First-principles data

An ordered monolayer of the alcohol C4H10O (R-OH → RO* + H*, R = butyl, H* on a surface anion) on bare rutile TiO2(110) (3.49 molecules per nm², 2 per cell) was studied in optB88-vdW on rev-vdW-DF2 geometries (remark: not checked against measurements; sensitive to the slab's thickness; protons moved, so the layer isn't quite the equation's product), where its monolayer formation energy per molecule from the uncoated substrate and the vapor (negative values favorable) equals -1.73 eV. The band of the O-H stretch of hydrogen-bonded OH bonded to two Hf (one mode per cell) at the reacting site after the step O-H* + ZrCl4 → O-ZrCl3* + HCl on hydroxylated monoclinic HfO2(-111), with 2.3 terminal OH and 2.3 bridging OH per nm² (1.3 nm² cell) was studied in r²SCAN+rVV10 (remark: the product may have lower forms), where its average bond length for the stretching mode equals 1.000 angstrom, its Cartesian harmonic force constant k coupling the two atoms along their bond equals 33.2 eV/Å² and its H-bond contact distance between H and O equals 1.72 angstrom.